Q: What does scalar-relativistic LDA give for an isolated system of one neutral cobalt atom and one neutral tin atom (lowest state found, impact parameter b = 0, vs. E_cm) (remark: not checked against measurements)?
A: The distance of closest approach (at 1000 eV) is 0.615 Å and the distance of closest approach (at 3000 eV) is 0.4428 Å.

Task: estimate the r2SCAN result for vacancy-assisted Cr migration in scandium trialuminide (space group #221) (on the Al sublattice, in a pair with one Al vacancy).
Answer: Bader charge of Cr (at the transition state) -0.12 e, magnetic moment of Cr (at the transition state) 3.83 μB, relaxation volume (at the transition state) 3.2 Å³, shortest Cr-Al distance (at the transition state) 2.55 Å and shortest Cr-Sc distance (at the transition state) 2.79 Å

Task: estimate the rev-vdW-DF2//r²SCAN+rVV10 result for a full inhibitor layer of acetylacetone (enol) (bound by Hacac → C5H7O2* + ½ H2) on bare W(110) surface (surface cell area 1.48 nm², 2.7 molecules nm⁻²) (remark: r2SCAN+rVV10 missed its lab check on layers' densities and losses; this form may be reached only by further steps).
Answer: mean reaction energy per molecule -2.88 eV and reaction energy of putting back the most weakly held molecule -2.56 eV

Task: estimate the harmonic transition-state theory on r²SCAN+rVV10//rev-vdW-DF2 result for the reaction Al(CH3CH(CH2)CH3)3* → Al(CH3CH(CH2)CH3)2* + CH3CH(CH2)CH3* on Al-terminated θ-CuAl2(001) precovered with 15.9 Al per nm² (supercell area of 1.83 nm²) (remark: the same calculation in rev-vdW-DF2 missed its lab check on clean surfaces' barriers; the surface itself rearranges; a bond is so stretched that an adsorbate may be little more than its pieces; an adsorbed state may be short-lived; no saddle was found on the path; may be too fast, as any rise to the separated fragments isn't counted).
Answer: log10 of the forward rate constant in s⁻¹ (200 °C) 12.8, log10 of the forward rate constant in s⁻¹ (300 °C) 13.0 and log10 of the forward rate constant in s⁻¹ (400 °C) 13.1

Task: estimate the r²SCAN molecular dynamics result for one impact of a neutral 48 eV Ar atom on graphite(0001) (incident along the normal, on a line that passes 0.70 Å from C at the top and 0.72 Å from C at the top, slab at 0 K, depths below the host's highest atom, negative above it) (remark: one trajectory, not a mean).
Answer: kinetic energy of the slab (at 183.2 fs) 19.00 eV and kinetic energy of the slab (at 349.5 fs) 13.30 eV

Task: estimate the HSE06 on r²SCAN geometries result for a Zn atom (with a share of the trapped electrons; neighbours O at 2.02, 2.05 and 2.08 Å; nearest metal Ga at 2.53 Å; 1.82 Å from the defect) at an O vacancy (charge 0; the missing O was bonded to 1 In, 1 Ga and 2 Zn; nearest metals Ga at 1.5 Å, Zn at 1.8 Å, In at 2.3 Å, Zn at 2.6 Å and Ga at 3.4 Å) in amorphous InGaZnO4 (cooled at 270 K/ps) (remark: such values missed their lab check; a learned potential made the glass; the structure isn't a minimum in HSE06; includes a lasting rearrangement of the glass; the sign means little, as η is near 1).
Answer: quadrupole coupling C_Q of ⁶⁷Zn -13.0 MHz and field-gradient asymmetry η 0.93

Task: estimate the transition-state theory on r²SCAN+rVV10 result for the reaction O-H* + O-Hf(NMe2)3* → (O)2Hf(NMe2)2* + HNMe2 (later ligand exchange; following O-H* + Hf(NMe2)4 → O-Hf(NMe2)3* + HNMe2; the grafted Hf is bonded to one O and one OH of the surface) on amorphous Ta₂O₅ with 4.7 OH groups per square nanometer (1.27 nm² supercell) (remark: this method missed its lab check on barriers; one patch of a glass that a learned potential made; the products lie above the transition state).
Answer: log10 of the rate constant of crossing the barrier in s⁻¹ (from the start of the path, 100 °C) 3.7, log10 of the rate constant of crossing the barrier in s⁻¹ (from the start of the path, 200 °C) 5.6, log10 of the rate constant of crossing the barrier in s⁻¹ (from the start of the path, 300 °C) 6.8 and log10 of the rate constant of crossing the barrier in s⁻¹ (from the start of the path, 400 °C) 7.7

Q: What does LDA give for perovskite SrZrO3 ((001) film at +2% biaxial strain, space group Pnma, pseudocubic axes a ≤ b, single domain at 0 K and fixed strain) (remark: not checked against measurements)?
A: The permittivity between fields of ±1 MV/cm (normal to the film) is 30.7, the polarization induced by 1 MV/cm (normal to the film) is 2.63 μC/cm² and the energy density stored at 1 MV/cm (normal to the film) is 1.31 J/cm³.

Q: What does PBE0-D3(BJ)/SMD//B3LYP-D4 with 12 explicit outer waters give for the aqueous-phase deprotonation [Ga(C₂H₃N₃)(H₂O)₅]³⁺ → [Ga(C₂H₃N₃)(OH)(H₂O)₄]²⁺ + H⁺ (ligand, in any protonation state: 1,2,4-triazole) (remark: the same calculation in ωB97M-V/SMD missed its lab check; the method's mean absolute error on like measurements is 2.2 log units)?
A: The pKa at 25 °C is 3.8.

Q: What does r²SCAN+rVV10 give for restructured hydroxylated hexagonal La₂O₃(0001) carrying OH, following ligand exchange of 0.8 OH nm⁻² for Cl (1.20 nm² supercell)?
A: The mean Bader charge before the modification (surface La bonded to 1 Cl of the added atoms) is 2.17 e, the mean Bader charge after the modification (surface La bonded to 1 Cl of the added atoms) is 2.14 e, the mean length of the intact back bonds to O before the modification (surface La bonded to 1 Cl of the added atoms) is 2.511 Å and the mean length of the intact back bonds to O after the modification (surface La bonded to 1 Cl of the added atoms) is 2.489 Å.

Task: estimate the transition-state theory on r²SCAN+rVV10 result for (cyclopentadienyl)tris(dimethylamido)hafnium adsorbed on a full inhibitor layer of diethyl sulfide (bound by Et2S → C2H5S* + C2H5*; 2.5 per nm²), less one molecule per cell, on bare Ru(0001) (1.57 nm² cell) (remark: not checked against measurements; with estimated vibrations).
Answer: Arrhenius activation energy of molecular desorption (250 °C) 1.89 eV, log10 of the prefactor of molecular desorption in s⁻¹ (250 °C) 23.9, log10 of the rate constant of molecular desorption in s⁻¹ (150 °C) 1.3, log10 of the rate constant of molecular desorption in s⁻¹ (250 °C) 5.7 and log10 of the rate constant of molecular desorption in s⁻¹ (350 °C) 8.6

Q: What does r2SCAN give for tetragonal (P42/nmc) HfO2 with Nb on 3.12% of the cation sites and N on 1.56% of the anion sites (stress-free, one quasi-random Hf31NbO63N cell) (remark: the same calculation in r2SCAN+rVV10 missed its lab check; the tetragonal cell has distorted in this method)?
A: The energy relative to the polar Pca21 phase is 68.7 meV per formula unit.